Computed values

1. Hf3CoRu2B3 [Amm2], +2% biaxial strain in the (100) plane: DFT-PBE (remark: doubtful: the average over energy may be far from the value at the Fermi level itself, and can even change the other way) density of states within about 0.2 eV of the Fermi level 0.240 states/eV per atom
2. rhombohedral GeSb<sub>2</sub>SeTe<sub>3</sub> [#160], +1.6% biaxial strain in the (0001) plane, other dimensions held: rev-vdW-DF2 mean distance to the nearest neighbour 2.974 Å, shortest distance from Se to its first shell of neighbours 2.876 Å, longest distance from Se to its first shell of neighbours 2.876 Å
3. cubic SiIn [#225]: DFT-PBE density 5.290 g/cm³, mean distance to the nearest neighbour 2.820 Å, lattice constant a 5.640 Å, mean distance from the In site to its 6 nearest neighbours 2.820 Å
4. monoclinic WMoGe<sub>2</sub>Si<sub>2</sub> [#8], -3% biaxial strain in the (010) plane: revTPSS calculated band gap 0.00 eV
5. LiGaS2 [P-3m1], +3% biaxial strain in the (0001) plane, other dimensions held: DFT-PBE energy relative to the unstrained cell 15.49 meV/atom, mean in-plane stress, positive in tension 4.849 GPa
6. YSi [Pm-3m]: SevenNet-0 (machine-learned potential) energy relative to the Cmcm structure 256.5 meV/atom
7. C15 TiCo<sub>2</sub> [#227], -3% uniaxial strain along [001]: DFT-PBEsol density 7.867 g/cm³, mean distance to the nearest neighbour 2.418 Å, shortest distance from Co to its first shell of neighbours 2.298 Å, longest distance from Co to its first shell of neighbours 2.344 Å, mean transverse strain 1.014 %
8. cubic Na-Ni compound NaNi<sub>2</sub> [#227]: DFT-r2SCAN (remark: doubtful) density of states within about 0.2 eV of the Fermi level 0.684 states/eV per atom, shear modulus (Hill average) 46.13 GPa, Young's modulus (Hill average) 116.6 GPa, elastic constant C11 135.8 GPa, elastic constant C12 55.71 GPa, elastic constant C44 50.71 GPa
9. Mg3ZnO4 [Cmmm], +1.2% biaxial strain in the (001) plane: AM05 volume 9.8 Å³ per atom
10. orthorhombic Pd-Cu-Sn compound PdCuSn<sub>2</sub> [#58]: SevenNet-0 (machine-learned potential) lowest optical phonon at the zone centre (negative if imaginary) 41.25 cm⁻¹
11. rhombohedral Al<sub>4</sub>NPSb<sub>2</sub> [#160]: DFT-PBEsol density 3.799 g/cm³, mean distance to the nearest neighbour 2.307 Å, lattice constant a 3.897 Å, lattice constant c 39.52 Å, mean distance from the Al site to its first shell of neighbours 2.398 Å
12. trigonal HfSi<sub>5</sub>C<sub>6</sub> [#156]: DFT-PBEsol volume 11.2 Å³ per atom
13. CsScBr2Cl [P4/mmm], +2.25% biaxial strain in the (110) plane: DFT-PBEsol strain normal to the (110) plane -1.847 %
14. trigonal cobalt nickel silicide (CoNi<sub>2</sub>Si<sub>6</sub>) [#164]: DFT (LDA) density of states within about 0.2 eV of the Fermi level 0.166 states/eV per atom
15. tetragonal hafnium zirconium oxide (HfZrO<sub>4</sub>) [#115], -2.25% biaxial strain in the (001) plane: DFT-r2SCAN calculated smallest direct gap 4.947 eV
16. monoclinic yttrium niobium oxide (YNbO<sub>4</sub>) [#14]: DFT-PBEsol (remark: doubtful) electron effective mass 0.66 electron masses
17. tetragonal hafnium ruthenium molybdenum nitride (HfRuMoN<sub>3</sub>) [#107]: r²SCAN+rVV10 density of states within about 0.2 eV of the Fermi level 0.694 states/eV per atom
18. orthorhombic vanadium tin lead hydride (V<sub>2</sub>SnPbH<sub>2</sub>) [#25]: DFT-r2SCAN (remark: doubtful: it includes the strain energy of another functional's geometry) formation energy 0.09 eV per atom
19. tetragonal titanium indium nitride (TiInN<sub>2</sub>) [#123]: PET-OMat-S (machine-learned potential) volume 11.5 Å³ per atom
20. HfSi3C2Ge2 [P3m1]: DFT-r2SCAN density of states within about 0.2 eV of the Fermi level 0.268 states/eV per atom
21. tetragonal vanadium molybdenum nitride (VMoN<sub>2</sub>) [#123], at 9 GPa: revTPSS (remark: doubtful) mean Fermi velocity 3.976 10⁵ m/s, largest spin moment on one atom 0.760 μB
22. cubic lanthanum indium carbide (La<sub>3</sub>InC) [#221]: PET-MAD-S 1.6 (machine-learned potential) volume 28.2 Å³ per atom
23. Cu6PtGa [P4/mmm]: PET-OMat-S (machine-learned potential) shear modulus (Hill average) 43.34 GPa, Young's modulus (Hill average) 118.4 GPa, elastic constant C11 185.2 GPa, elastic constant C12 119.9 GPa, elastic constant C13 135.2 GPa, elastic constant C33 170.1 GPa
24. SrZrRu6Si4 [P6/mmm]: DFT-r2SCAN density of states within about 0.4 eV of the Fermi level 0.786 states/eV per atom
25. monoclinic zirconium titanium chloride (ZrTiCl<sub>8</sub>) [#3], +1.5% biaxial strain in the (001) plane, other dimensions held: DFT-r2SCAN (remark: doubtful) hole mass (harmonic mean over directions) 2.023 m_e
26. β-PbF<sub>2</sub>, +1.2% biaxial strain in the (001) plane: WC+SOC (remark: doubtful) hole mass (harmonic mean over directions) 4.826 m_e
27. tetragonal Pt<sub>2</sub>Si, at 2.5 GPa: DFT-PBE resistivity times mean free path, ρλ (in the basal plane) 17.42 10⁻¹⁶ Ω m², resistivity times mean free path, ρλ (along c) 6.342 10⁻¹⁶ Ω m²
28. tetragonal barium lead titanium oxide (BaPbTi<sub>2</sub>O<sub>6</sub>) [#123]: DFT-r2SCAN formation energy -2.96 eV per atom
29. rhombohedral BiRu<sub>2</sub>AsO<sub>6</sub> [#146], at 6 GPa: DFT-PBEsol volume 11.1 Å³ per atom
30. CsKCr4O9 [C2/m]: DFT-r2SCAN largest spin moment on one atom 2.710 μB
31. rhombohedral Fe-Co-Mn compound Fe<sub>2</sub>Co<sub>3</sub>Mn<sub>3</sub> [#166]: DFT-PBEsol density of states within about 0.2 eV of the Fermi level 1.434 states/eV per atom, spin polarisation near the Fermi level 26.46 %, largest spin moment on one atom 2.392 μB
32. orthorhombic titanium cobalt nickel germanide (Ti<sub>2</sub>CoNiGe<sub>2</sub>) [#31], -1.2% biaxial strain in the (001) plane: DFT-PBE volume 13.8 Å³ per atom